Calculated properties

r2SCAN+rVV10 predicts that a neutral chlorine vacancy in Cs2ThCl6 (P-3m1) (supercell size: 27 atoms) has a calculated largest Eg near the Fermi energy of 4.505 eV and a calculated HOMO-LUMO energy gap ΔEHL of 0.628 eV. HSE06 gives a neutral gallium-on-arsenic antisite defect (site 1 of 4) in In4Ga3P3As4 (Cm) (supercell size: 42 atoms) a calculated largest Eg near the Fermi energy of 0.224 eV and a calculated HOMO-LUMO energy gap ΔEHL of 0.000 eV.